Calculations on LaCo4Ga8 (space group I4/mmm) with r²SCAN yield a nearest neighbours (Co–Co) of 2.53 Å, a nearest neighbours (Co–Ga) of 2.54 Å and a nearest neighbours (La–Ga) of 3.04 Å.

With r²SCAN, we obtain for CeZnGe (space group P63/mmc) a nearest neighbours (Zn–Ge) of 2.52 Å, a nearest neighbours (Ce–Zn) of 3.05 Å and a nearest neighbours (Ce–Ge) of 3.16 Å.

With r²SCAN, we obtain for LiCm2RuO6 (space group P21/c) a nearest neighbours (Ru–O) of 1.95 Å, a nearest neighbours (Li–O) of 2.04 Å and a nearest neighbours (Cm–O) of 2.31 Å.

With r2SCAN+rVV10, we obtain for NaIBr3 (space group P-1) a nearest neighbours (Br–Br) of 2.45 Å, a nearest neighbours (I–Br) of 2.67 Å and a nearest neighbours (Na–Br) of 2.93 Å.

Calculations on C30H24CoN4O14 (space group P-1) with r2SCAN+rVV10 yield a nearest neighbours (H–O) of 0.99 Å, a nearest neighbours (H–C) of 1.08 Å, a nearest neighbours (C–O) of 1.22 Å, a nearest neighbours (N–O) of 1.31 Å, a nearest neighbours (C–C) of 1.37 Å and a nearest neighbours (Co–O) of 2.05 Å.

With r²SCAN, we obtain for Ca2Ir4ZnP3 (space group P-4m2) a nearest neighbours (Ir–P) of 2.24 Å, a nearest neighbours (Ir–Zn) of 2.44 Å and a nearest neighbours (Ca–Ir) of 3.07 Å.

With r²SCAN, we obtain for LiSr2OsO6 (space group Fm-3m) a nearest neighbours (Os–O) of 1.88 Å, a nearest neighbours (Li–O) of 2.04 Å and a nearest neighbours (Sr–O) of 2.77 Å.

Calculations on In2Nb3S6 (space group R32) with r2SCAN+rVV10 yield a nearest neighbours (Nb–S) of 2.48 Å and a nearest neighbours (In–S) of 2.86 Å.

Calculations on Cs2LiSrBr5 (space group Cmc21) with r2SCAN+rVV10 yield a nearest neighbours (Li–Br) of 2.43 Å, a nearest neighbours (Sr–Br) of 2.97 Å and a nearest neighbours (Cs–Br) of 3.48 Å.

Calculations on V2Se (space group C2/m) with r²SCAN yield a nearest neighbours (V–Se) of 2.49 Å and a nearest neighbours (V–V) of 2.61 Å.

With r²SCAN, we obtain for W2Zn9Ga3 (space group P-3m1) a nearest neighbours (Zn–Zn) of 2.59 Å and a nearest neighbours (W–Ga) of 2.61 Å.

With r²SCAN, we obtain for NbCuIn (space group I4mm) a nearest neighbours (Nb–Cu) of 2.72 Å and a nearest neighbours (Cu–In) of 2.74 Å.

With r2SCAN+rVV10, we obtain for KSrBr3 (space group R-3) a nearest neighbours (Sr–Br) of 3.02 Å and a nearest neighbours (K–Br) of 3.21 Å.

With r2SCAN+rVV10, we obtain for C16H14CdO7 (space group P-1) a nearest neighbours (H–O) of 0.98 Å, a nearest neighbours (H–C) of 1.08 Å, a nearest neighbours (C–O) of 1.25 Å, a nearest neighbours (C–C) of 1.38 Å and a nearest neighbours (Cd–O) of 2.21 Å.

With r2SCAN+rVV10, we obtain for CaYbBr4 (space group C2/m) a nearest neighbours (Yb–Br) of 2.88 Å and a nearest neighbours (Ca–Br) of 2.89 Å.

With r²SCAN, we obtain for Sc2AgAl8 (space group P4/mmm) a nearest neighbours (Ag–Al) of 2.59 Å, a nearest neighbours (Al–Al) of 2.84 Å and a nearest neighbours (Sc–Al) of 2.88 Å.

With r2SCAN+rVV10, we obtain for claudetite (As2O3) (space group P21/c) a nearest neighbours (As–O) of 1.79 Å.

Calculations on BaPt4In6 (space group I-42m) with r²SCAN yield a nearest neighbours (Pt–In) of 2.66 Å and a nearest neighbours (Ba–Pt) of 3.39 Å.

With r²SCAN, we obtain for NiTiVS4 (space group Cm) a nearest neighbours (Ni–S) of 2.35 Å, a nearest neighbours (Ti–S) of 2.35 Å and a nearest neighbours (V–S) of 2.38 Å.

Calculations on Ag2Zn4Al3 (space group P3m1) with r²SCAN yield a nearest neighbours (Ag–Zn) of 2.63 Å, a nearest neighbours (Zn–Zn) of 2.70 Å, a nearest neighbours (Zn–Al) of 2.75 Å and a nearest neighbours (Ag–Al) of 2.77 Å.

Calculations on Cu3AgIn (space group C2/m) with r²SCAN yield a nearest neighbours (Cu–Cu) of 2.43 Å, a nearest neighbours (Cu–In) of 2.66 Å and a nearest neighbours (Ag–Ag) of 2.82 Å.

Calculations on Na2(OH)Cl (space group P21/m) with r²SCAN yield a nearest neighbours (O–H) of 0.96 Å, a nearest neighbours (Na–O) of 2.24 Å and a nearest neighbours (H–Cl) of 2.70 Å.

Calculations on Cm2Sb (space group I4/mmm) with r2SCAN+rVV10 yield a nearest neighbours (Cm–Sb) of 3.17 Å and a nearest neighbours (Cm–Cm) of 3.19 Å.

With r2SCAN+U, we obtain for Y4CoCr3O12 (space group P-1) a nearest neighbours (Co–O) of 1.94 Å, a nearest neighbours (Cr–O) of 1.96 Å and a nearest neighbours (Y–O) of 2.23 Å.